PBEsol predicts that a neutral Al vacancy (site 6 of 6) in Al$_6$BP$_7$ [R3m, rhombohedral] (56-atom supercell, referenced to the pure elements) has an energy of formation of 4.37 eV.
PBEsol gives a neutral Rh vacancy in RhV$_2$C [P6$_3$/mmc, hexagonal] (32-atom supercell, referenced to the pure elements) an energy of formation of 3.05 eV.
HSEsol+SOC gives GaInAuCa (1 0 0) [C2/m, monoclinic] (10.4-Å-thick slab) a workfunction of 3.22 eV.
PBEsol gives the (0 0 1) surface plane of thallium manganese chloride (TlMnCl$_3$) [Pnma, orthorhombic] (14.4-Å-thick slab) a VBM depth below vacuum of 5.31 eV.
PBEsol gives Pb at the Ag position (13-fold site) in SnAg$_2$ [P-62m, hexagonal] (1 of 18 replaced) a substitution energy of 0.54 eV.
r2SCAN predicts that a neutral W vacancy (next to 2 Nb and 6 W) in Mo$_2$W$_5$Nb [C2/m, monoclinic] (24 atoms/cell) has an average outward movement of the atoms coordinating the defect site of -0.021 angstrom and a largest host-atom relaxation distance of 0.088 angstrom.
PBEsol gives Ru at the Co position (next to 6 Co, 1 Mg and 7 Ti) in Co$_4$Ti$_3$Mg [R-3m, rhombohedral] (1 of 16 replaced) a substitution energy of -0.47 eV.
PBEsol predicts that As at the Mo position (site 2 of 2) in Mo$_2$Zn$_3$O$_9$ [P2$_1$/m, monoclinic] (1 of 4 replaced) has a substitution energy of 4.49 eV.
HSE06 predicts that the (100) surface of TbIr2Si2 [I4/mmm] (8.1 Å film) has a computed band gap of 0.00 eV.
MS0 gives InRbPo (0 0 1) [Cmcm, orthorhombic] (8.3-Å-thick slab) an electron affinity (EA) of 2.78 eV.
r2SCAN+SOC gives Rh at the Pd position in A15 PdV$_3$ (1 of 8 replaced) a D(E) averaged from about 0.4 eV below to about 0.4 eV above E$_F$ of 1.226 states/eV per atom.
HSE06 predicts that GaAg$_3$Au$_3$ (10-10) [P6$_3$/m, hexagonal] (13.1-Å-thick slab) has a workfunction of 4.55 eV.
PBEsol gives the (100) surface of TaNb2Mo3 [Pmma] (9.1 Å film) (remark: doubtful) a D(E) averaged from about 0.2 eV below to about 0.2 eV above E$_F$ of 0.934 states/eV per atom.
r2SCAN+SOC gives PtPdCaGe$_2$ (1 0 0) [I-4m2, tetragonal] (6.4-Å-thick slab) a workfunction of 3.98 eV.
r2SCAN gives a neutral Sn-on-Ge antisite (next to 3 Si and 1 Sn) in Sn2Si4C3Ge3 [P1] (24-atom cell) an average outward movement of the atoms coordinating the defect site of 0.127 angstrom and a largest host-atom relaxation distance of 0.133 angstrom.
HSE06 gives Ge at the Au position in α-AuTi (1 of 16 replaced) a substitution energy of 0.33 eV.